DFT results

crystal & case & functional & d(V-O) of the new bond, product [Å] & d(H-O) of the new bond, product [Å] \\
\hline
α-cristobalite SiO2(101) with 4.9 single silanols per nm² & reaction O-V(C5H5)* + H2O → O-V(OH)* + CpH (co-reactant's ligand exchange; following O-H* + VCp2 → O-V(C5H5)* + CpH; the grafted V is bonded to one O and one OH of the surface), 1.63 nm² cell & r²SCAN+rVV10 & 1.89 & 0.97 \\